At the harmonic transition-state theory on r²SCAN+rVV10//rev-vdW-DF2 level, RhCl(PF3)2* dissociation to Rh(PF3)2* + Cl* on O/Rh(111) with 10.2 O atoms/nm² (slab area 1.57 × 10⁻¹⁴ cm² per cell) (remark: the same calculation in rev-vdW-DF2 missed its lab check on clean surfaces' barriers; the barrier may be too high, as the path starts above the reactants' lowest state; the slab's lower magnetic state isn't used; may be too fast, as any rise to the separated fragments isn't counted) shows a log10 of the forward rate constant in s⁻¹ (200 °C) of 4.7, a log10 of the forward rate constant in s⁻¹ (300 °C) of 6.2, a log10 of the forward rate constant in s⁻¹ (400 °C) of 7.2 and a log10 of the reaction probability per collision from the gas (300 °C, if the layer doesn't block it) of 0.0. According to HSE06, a sulfur-for-oxygen substitution in HfZrO4 (HZO) (Pc, No. 7) (polar orthorhombic phase, Hf and Zr in alternate (001) planes, charge -1, spin 1/2, on the O site with 1 Hf and 2 Zr at a mean 2.11 Å, about C1 symmetry, nucleus: Hf with 7 O at 2.06 to 2.24 Å, 3.29 Å from the atom with the most spin) has a net spin on the atom (in its Voronoi cell) of 0.023 electrons, a net s spin on the atom (in its PAW sphere) of 0.001 electrons and a net d spin on the atom (in its PAW sphere) of 0.022 electrons. At the r²SCAN level, Ti on C's site at the 30° Shockley partial in C (Fd-3m) (Burgers vector 1/6⟨112⟩, line along ⟨110⟩, glide plane (111), core structure: glide set, with its core atoms paired along the line, one defect per 10.1 Å of line) (remark: this method missed its lab check in Si) shows a binding energy to the dislocation (positive if they attract, charge 0) of 3.88 eV and a binding energy to the dislocation (positive if they attract, charge -1) of 4.39 eV. According to ωB97X-D3(BJ), the transition state of the gas-phase oxidative addition MoBr4 + CH4 → MoH(CH3)Br4 (singlet path) has a C-H distance (breaking bond) of 1.74 Å, a C-H Mayer bond order (breaking bond) of 0.12, a Mo-C distance (forming bond) of 2.19 Å, a Mo-C Mayer bond order (forming bond) of 0.95, a Mo-H distance (forming bond) of 1.61 Å and a Mo-H Mayer bond order (forming bond) of 0.77. According to r²SCAN, Mn at the Σ7(321)[-111] symmetric tilt GB in bcc Mo (1.08 at/nm² of solute) (remark: this method missed its lab check) has a segregation energy from its most stable site in bulk Mo (negative if bound) (most stable site) of -0.54 eV. According to HSE06, a phosphorus-for-silicon substitution next to a lanthanum-for-hafnium substitution in zircon-type hafnium silicate (charge -1, spin 1/2, about C1 symmetry, nucleus: Si with 4 O at 1.62 to 1.63 Å, 3.29 Å from the atom with the most spin) (remark: this charge is never the stable one; the isotropic part lacks core polarization) has an isotropic ²⁹Si hyperfine coupling a of 2.32 MHz and an axial ²⁹Si hyperfine coupling b (A∥ = a + 2b) of -0.67 MHz. According to PBE0-D3(BJ) on r²SCAN+rVV10 geometries, one triplet O2 molecule in ZrO2 in the amorphous state (most stable location in one simulation box, center-to-nearest-atom distance in undisturbed glass: 2.18 Å, shortest O···O contact: 2.39 Å) (remark: not checked against measurements; a learned potential made the glass; the search can miss sites where the gas takes an electron or reacts) has a solution energy (from the free gas, negative if bound) of 1.10 eV. According to DD-r²SCAN, a rhodium-for-magnesium substitution in periclase (magnesium oxide) (energetically preferred configuration in each charge state) (remark: not checked against measurements) has a transition level above valence band (+1/0) of 4.68 eV, a pressure coefficient of the transition level's height above the valence band (+1/0) of 20 meV/GPa and a pressure coefficient of the transition level's depth below the conduction band (+1/0) of 45 meV/GPa. According to r²SCAN ΔSCF, O on C's site next to Si on C's site in 4H-SiC (P63mc) (4H polytype, charge +2, on the C site with 4 Si at 1.88 to 1.90 Å and the C site with 4 Si at 1.89 Å, atom: O with 3 Si at 1.87 to 1.88 Å, part of the defect) (remark: such values missed their lab check) has a core-level O 1s binding-energy shift (relative to O on C's site at charge +2) of -0.16 eV, an initial-state part of the O 1s shift (relative to O on C's site at charge +2) of -0.34 eV and a final-state (screening) part of the O 1s shift (relative to O on C's site at charge +2) of 0.18 eV. At the GGA-PBEsol level, Ge diffusion along the Σ11 (113)[1-10] symmetric tilt grain boundary in fcc Ir (remark: the same calculation in r2SCAN missed its lab check) shows a segregation energy from its most stable site in bulk Ir (negative if bound) of -0.58 eV. At the GGA-PBEsol level, Cl at the (11-23)[1-100] symmetric tilt grain boundary of hcp Ru (area per solute atom of 0.83 nm²) (remark: the same calculation in r2SCAN missed its lab check) shows a segregation energy from a substitutional site in bulk Ru (negative if bound) (most stable site) of -2.11 eV. According to LAK on r²SCAN geometries, hexagonal ZnO (P63mc) in which La substitutes for 1.39% of the Zn (dopant concentration 5.9×10²⁰ cm⁻³) (without spin-orbit coupling, periodic arrangement of neutral dopant atoms, undoped bulk r2SCAN cell dimensions) (remark: not checked against measurements) has a Fermi level above the conduction band edge (undoped host with as many electrons in rigid bands) of 0.835 eV and a density of states at the Fermi level (undoped host with as many electrons in rigid bands) of 1.4e+21 per eV per cm³. According to HSE06 on r²SCAN geometries, SrTiO3 in the cubic Pm-3m structure with 6.25% of the Ti atoms replaced by Ce (1.0×10²¹ cm⁻³) (without spin-orbit coupling, periodic arrangement of neutral dopant atoms, undoped bulk r2SCAN cell dimensions) (remark: not checked against measurements; forms that distort the whole host were lower) has a shift of the valence band edge on doping (aligned at the host's cores) of -0.041 eV, a spectral weight kept by the valence band edge of 99 %, a share of the valence band edge on Ce of 0.0 %, a shift of the conduction band edge on doping (aligned at the host's cores) of 0.067 eV, a spectral weight kept by the conduction band edge of 80 % and a share of the conduction band edge on Ce of 0.3 %. At the r²SCAN-D4/SMD//B3LYP-D4 level, the aqueous cleavage of the Si-Si bond of SiH(OH)-SiH2 in the ring SiH(OH)(SiH2)5 (a cluster model of amorphous silicon) by water (microsolvated by 3 additional waters, in pure water, direct adduct-free channel) (remark: this method missed its lab check) shows a Gibbs energy of the reactant complex relative to the separated reactants (25 °C) of 8.0 kJ/mol, a Gibbs energy of the first transition state relative to the separated reactants (Si-O forms, Si-Si breaks and H transfer, 25 °C) of 87.7 kJ/mol, a Gibbs energy of the intermediate relative to the separated reactants (with the bond broken and a new group on the center, 25 °C) of 69.7 kJ/mol, a Gibbs energy of the second transition state relative to the separated reactants (2 H transfers, 25 °C) of 62.2 kJ/mol and a Gibbs energy of the product complex relative to the separated reactants (25 °C) of -68.7 kJ/mol. At the LDA on r²SCAN+rVV10 geometries level, a free-standing (10-10) film of 4 cation layers cut from hexagonal (P-3m1) La2O3 (indexed on a 3.9 × 3.9 × 6.1 Å cell, 2×1 cell, with 2 H2O taken up on each face per 48 Å² cell) (remark: the same calculation in r2SCAN+rVV10 missed its lab check) shows a surface energy (mean of both faces, relative to the crystal and free H2O at 0 K) of 0.00 J/m². At the binary-encounter-Bethe (BEB) theory on G0W0 levels//ωB97X-D3(BJ) level, gaseous IrCp(CO)(N2) (name: carbonyl(cyclopentadienyl)(dinitrogen)iridium) (remark: not checked against measurements) shows a total electron-impact ionization cross section at 8 eV of 0.223 Å², a total electron-impact ionization cross section at 10 eV of 1.19 Å², a total electron-impact ionization cross section at 12 eV of 2.71 Å², a total electron-impact ionization cross section at 15 eV of 5.11 Å², a total electron-impact ionization cross section at 20 eV of 10.1 Å² and a total electron-impact ionization cross section at 30 eV of 17.6 Å². At the ωB97X-D3(BJ) level, gaseous BMe2(hfac)⁻ (doublet, anion of: (hexafluoroacetylacetonato)dimethylborane) shows a shortest B-C distance (center to ligand) of 1.612 Å, a longest B-C distance (center to ligand) of 1.624 Å, a B-O distance (center to ligand) of 1.540 Å, a C-B-C angle of 116 degrees, a smallest C-B-O angle of 108 degrees and a largest C-B-O angle of 109 degrees. At the optB88-vdW//rev-vdW-DF2 level, the reaction C6H6* → cyclo[CCHCHCHCHCH]* + H* on Si-terminated tetragonal WSi2(112) precovered with 14.5 Si per nm² (slab area 1.24 × 10⁻¹⁴ cm² per cell) (remark: the same calculation in rev-vdW-DF2 missed its lab check on clean surfaces' barriers; the layer rearranges into a lower form than its reference; an adsorbed state may be short-lived; the search may have missed a lower arrangement of the layer) shows an activation barrier from the adsorbed reactant of 1.10 eV. At the HSE06 on r²SCAN geometries level, an O atom (bonded to 2 Ga and 2 Zn at 1.99 to 2.05 Å) in amorphous GaZnO_x (Ga/Zn = 1/1) (melt-quench model no. 4, without defects) (remark: such values missed their lab check; a learned potential made the glass; the sign means little, as η is near 1) shows a quadrupole coupling C_Q of ¹⁷O of 2.39 MHz. At the PW6B95-D3(BJ)//ωB97X-D3(BJ) level, the oxidative addition Pt(CH3)2(g) + H2S(g) → PtH(CH3)2(SH)(g) (remark: the same calculation in ωB97M-V missed its lab check on transition metals' reaction enthalpies; a species has a lower, rearranged form; the path may end in a higher isomer of the product) shows a reaction enthalpy at 298 K of -56.3 kJ/mol. According to HSE06 ΔSCF on r²SCAN+rVV10 geometries, a C atom (bonded to O and 2 C, and to O of the surface) of intact adsorbed hexafluoroacetylacetone (enol) on bare (001) surface of monoclinic HfO2 (coverage 0.95 × 10¹⁴ cm⁻²) (remark: its lab check passed, but had no case like this; the surface is metastable, as it has a lower form; at best metastable, as a reacted form is lower; a bond of the surface opens) has a core-level C 1s binding energy (from the vacuum level of the adsorbate-free surface, calibrated to one measured line) of 294.64 eV. At the level of a mean-field microkinetic model on rev-vdW-DF2 (worse than guessing on published processes), thermal ALD of CuAl2 on Al/Cu-terminated θ-CuAl2(101) from Cu(acac)2, then Al(CH3)3 (doses: 10 Pa for 2 s then 100 Pa for 10 s, with 5 s purges, acac: acetylacetonate) (remark: this model missed its lab check; growth from the precursor alone may be false; the precursor already loosens a ligand as it lands; the model has no sink for the precursor's carbon, so any that stays limits growth; saturation is unsure, as dense layers rebuild the surface; growth, off the film's composition, with solid C favoured; the co-reactant alone keeps depositing its own metal) shows a net Al growth per cycle (300 °C) of 0.11 atoms/nm² and a net Cu growth per cycle (300 °C) of 0.25 atoms/nm². At the rev-vdW-DF2//r²SCAN+rVV10 level, the reaction HCl(g) → HCl(surface, split or whole) on hydroxylated α-Al2O3(1-102), with 4.1 terminal OH and 4.1 bridging OH per nm², after adsorbing 3.3 HCl per nm² (periodic surface cell, 1.22 nm² in area) (remark: not checked against measurements; the starting surface has a lower form) shows a mean reaction energy (from zero up to this coverage) of -1.86 eV and a mean reaction energy (from 1.6 per nm² up to this coverage) of -1.66 eV. According to LC-ωPBE, a Si dangling bond (backed by two Si and one Ge, a model of the Pb1 centre) near the interface of SiO2 on Si0.5Ge0.5(001) strained to Si (1.0 Å into the Si0.5Ge0.5 from interface 1, total charge 0, reaction: Si• + HF → Si-F + H) (remark: one path at one site in one model; a route with other bond changes is lower; the released atom ends up bonded, not free; not checked against measurements) has an energy of the transition state relative to the neutral dangling bond alone and HF in the gas of 1.88 eV.